1. magnesium segregated at the Ru(0001)∥O-terminated α-quartz SiO₂(0001) coincidence interface, 1 solute per 0.82 nm², 13:4 surface unit cell match, twist angle 13.9°, SiO₂ strain -0.9% and -0.9%: r2SCAN (remark: not checked against measurements; an idealized interface, with no sites tried inside the SiO2; a lower, rearranged form isn't counted; the fracture surfaces are metastable; the bare oxygen-rich face may have a lower form) free-surface segregation energy of a substitutional solute in ruthenium, segregated to the Ru fracture surface (negative if bound) -1.69 eV
2. reaction Co(acac)3* + H* → Co(acac)2* + Hacac* on Co/Si-terminated CoSi2(110), Hacac: acetylacetone (enol), acac: acetylacetonate: optB88-vdW//rev-vdW-DF2 (remark: this method puts whole depositions too far uphill) reaction energy E_rxn, non-interacting separate adsorbates -1.65 eV